Q: What does DFT-r2SCAN give for orthorhombic Cr₂ZrO₈ (space group No. 31)?
A: The maximum longitudinal piezoelectric coefficient e33* is 0.15 C/m2, the highest longitudinal piezoelectric charge constant d is 4.5 pC/N, the max. piezo charge constant d (shear mode) is 8.3 pC/N, the magnitude of dh is 0.5 pC/N, the largest longitudinal open-circuit electric field per unit uniaxial stress is 35.9 mV m/N and the largest electromechanical coupling k_t² is 0.7 %.

Task: estimate the DFT-r2SCAN result for melilite-type Ba₂MgGe₂O₇.
Answer: maximum longitudinal piezoelectric coefficient e33* 0.08 C/m2, highest longitudinal piezoelectric charge constant d 1.2 pC/N, max. piezo charge constant d (shear mode) 4.1 pC/N, magnitude of dh 0.0 pC/N, largest longitudinal open-circuit electric field per unit uniaxial stress 15.3 mV m/N and largest electromechanical coupling k_t² 0.1 %

Q: What does r2SCAN+rVV10 and r2SCAN give for monoclinic ordered SnSe₀.₅S₁.₅ (space group No. 8)?
A: The maximum longitudinal piezoelectric coefficient e33* is 0.08 C/m2, the highest longitudinal piezoelectric charge constant d is 2.2 pC/N, the max. piezo charge constant d (shear mode) is 4.2 pC/N, the magnitude of dh is 1.4 pC/N, the largest longitudinal open-circuit electric field per unit uniaxial stress is 29.5 mV m/N and the largest electromechanical coupling k_t² is 0.1 %.

Task: estimate the DFT-r2SCAN result for CuAlSeS (space group I212121).
Answer: maximum longitudinal piezoelectric coefficient e33* 0.10 C/m2, highest longitudinal piezoelectric charge constant d 1.0 pC/N, max. piezo charge constant d (shear mode) 1.9 pC/N, magnitude of dh 0.0 pC/N, largest longitudinal open-circuit electric field per unit uniaxial stress 13.9 mV m/N and largest electromechanical coupling k_t² 0.1 %